Calculated properties

DFT (PBEsol) gives rhombohedral IrLa2Ba [R-3m] (biaxially strained by -1% in the (0001) plane) a computed bandgap energy of 0.00 eV. PBEsol+D3 predicts that orthorhombic ordered Cd0.2Hg0.2Zn0.6Se [Imm2] (under biaxial strain of +3% in the (001) plane, other dimensions fixed) has a hole effective mass (harmonic mean over directions) of 0.123 mₑ. PET-OMat-S (machine-learned potential) predicts that Ti4MoIr3 [I4/mmm] (on the lattice of Hf4MoIr3) has a bulk elastic modulus of 113 GPa. PET-OMat-S (machine-learned potential) predicts that tetragonal SnNi2Pd [P4/mmm] has a volume per atom of 14.2 A^3/atom. rVV10 predicts that triclinic Pb4H6Cl10Si4 [P-1] has an electron band mass of 0.71 mₑ. PET-OMat-S (machine-learned potential) predicts that orthorhombic GaIn2P3 [Immm] has a volume per atom of 19.8 A^3/atom. LAK gives r-Al2Ti an electronic DOS in a window of about ±0.4 eV centered on the Fermi energy of 0.397 states/eV per atom. r2SCAN meta-GGA predicts that trigonal Al6N4PAs [P3m1] has a bulk elastic modulus of 138 GPa.